With PBEsol ΔSCF on r²SCAN+rVV10 geometries, we obtain for an N atom (in a molecule with no bond to the surface; bonded to 2 C and Mo; one of 4 alike) of intact adsorbed Mo(NMe2)4 on amorphous SiO2 with 4.1 OH per nm² (coverage 0.69 per nm²) (remark: not checked against measurements; one small patch, and a learned potential made the glass; the surface is metastable, as it has a lower form; at best metastable, as a reacted form is lower) a core-level N 1s binding-energy shift (relative to N bonded to 2 C and Mo in gaseous Mo(NMe2)4) of 0.55 eV.